DFT results

## hydroxylated monoclinic HfO2(001), with 7.6 bridging OH per nm², then modified (OH replaced by Cl: 5.7 per nm²), recoil ejection of HfCl from the surface, kick along the outward normal to the group HfCl as a whole with ligands that it shared with its neighbours, which has 4 Hf-O, 1 Hf-Cl and 1 Cl-Hf bonds to the surface and whose Hf lies 2.52 Å below the highest atom, 1.06 nm² cell at 0 K, one trajectory after a recoil of 13.77 eV, the departing fragment being the kicked atoms with any ligands that hung on them, less any that have broken away
r2SCAN molecular dynamics results
remark: may be off, as the trajectory didn't conserve energy well
kinetic energy of the departing fragment along the normal (at 247.3 fs): 0.16 eV
kinetic energy of the departing fragment along the normal (at 414.84 fs): 0.36 eV
kinetic energy of the departing fragment along the normal (at 575.34 fs): 0.04 eV

## clean monoclinic ZrO2(-111) surface, recoil ejection of Zr from the surface, kick along the outward normal to the Zr atom, which has 6 Zr-O bonds to the surface and lies 0.90 Å below the highest atom, 1.33 nm² cell at 0 K, one trajectory after a recoil of 18.23 eV, the departing fragment being the kicked atoms with any ligands that hung on them, less any that have broken away
r2SCAN molecular dynamics results
kinetic energy of the departing fragment along the normal (at 8.68 fs): 16.38 eV
kinetic energy of the departing fragment along the normal (at 18.25 fs): 13.17 eV
kinetic energy of the departing fragment along the normal (at 27.19 fs): 10.21 eV
kinetic energy of the departing fragment along the normal (at 39.89 fs): 6.45 eV
kinetic energy of the departing fragment along the normal (at 55.11 fs): 3.56 eV
kinetic energy of the departing fragment along the normal (at 77.9 fs): 1.78 eV

## Si(100)-(2×1), with one H on each dimer atom, then modified (added HCl: 5.1 per nm²), recoil ejection of Cl from the surface, kick along the outward normal to the Cl atom, which has 1 Cl-Si bond to the surface and is outermost, 1.18 nm² cell at 0 K, one trajectory after a recoil of 4.585 eV, the departing fragment being the kicked atoms with any ligands that hung on them, less any that have broken away
r2SCAN molecular dynamics results
kinetic energy of the departing fragment along the normal (at 297.62 fs): 0.34 eV
kinetic energy of the departing fragment along the normal (at 471.42 fs): 0.01 eV

## reconstructed bare β-Si3N4(0001), recoil ejection of Si from the surface, kick 25° from the outward normal at a random open azimuth to the Si atom, which has 3 Si-N bonds to the surface and lies 0.66 Å below the highest atom, 1.50 nm² cell at 0 K, one trajectory after a recoil of 19.74 eV, the departing fragment being the kicked atoms with any ligands that hung on them, less any that have broken away
r2SCAN molecular dynamics results
kinetic energy of the departing fragment along the normal (at 44.63 fs): 2.77 eV
kinetic energy of the departing fragment along the normal (at 58.71 fs): 0.65 eV
kinetic energy of the departing fragment along the normal (at 76.83 fs): 2.73 eV
kinetic energy of the departing fragment along the normal (at 93.91 fs): 0.38 eV

## reconstructed a-InGaZnO4 surface with OH, where F has displaced OH at 3.4 per square nanometre, recoil ejection of InF from the surface, kick along the outward normal to the group InF as a whole, which has 4 In-O and 1 In-F bonds to the surface and whose In lies 1.99 Å below the highest atom, 1.16 nm² cell at 0 K, one trajectory after a recoil of 8.959 eV, the departing fragment being the kicked atoms with any ligands that hung on them, less any that have broken away
r2SCAN molecular dynamics results
remark: may be off, as the trajectory didn't conserve energy well; a learned potential made the glass
kinetic energy of the departing fragment along the normal (at 193.3 fs): 0.24 eV
kinetic energy of the departing fragment along the normal (at 269.8 fs): 0.46 eV
kinetic energy of the departing fragment along the normal (at 335.8 fs): 0.34 eV
kinetic energy of the departing fragment along the normal (at 421.3 fs): 0.25 eV
kinetic energy of the departing fragment along the normal (at 497.8 fs): 0.39 eV

## clean Al(110) surface after addition of 1.1 O/nm², recoil ejection of AlO from the surface, kick along the outward normal to the group AlO as a whole with ligands that it shared with its neighbours, which has 6 Al-Al and 2 O-Al bonds to the surface and whose Al lies 0.43 Å below the highest atom, 0.90 nm² cell at 0 K, one trajectory after a recoil of 6.105 eV, the departing fragment being the kicked atoms with any ligands that hung on them, less any that have broken away
r2SCAN molecular dynamics results
kinetic energy of the departing fragment along the normal (at 103.42 fs): 1.19 eV
kinetic energy of the departing fragment along the normal (at 127.47 fs): 0.55 eV
kinetic energy of the departing fragment along the normal (at 186.27 fs): 0.09 eV

## clean Cu(111) surface after addition of 27.3 H/nm², recoil ejection of Cu from the surface, kick along the outward normal to the Cu atom, which has 9 Cu-Cu and 4 Cu-H bonds to the surface and lies 0.98 Å below the highest atom, 0.66 nm² cell at 0 K, one trajectory after a recoil of 6.027 eV, the departing fragment being the kicked atoms with any ligands that hung on them, less any that have broken away
r2SCAN molecular dynamics results
remark: may be off, as the trajectory didn't conserve energy well
kinetic energy of the departing fragment along the normal (at 13.58 fs): 5.83 eV
kinetic energy of the departing fragment along the normal (at 24.33 fs): 5.66 eV
kinetic energy of the departing fragment along the normal (at 37.48 fs): 5.00 eV
kinetic energy of the departing fragment along the normal (at 50.68 fs): 4.03 eV
kinetic energy of the departing fragment along the normal (at 66.08 fs): 3.01 eV
kinetic energy of the departing fragment along the normal (at 83.69 fs): 2.16 eV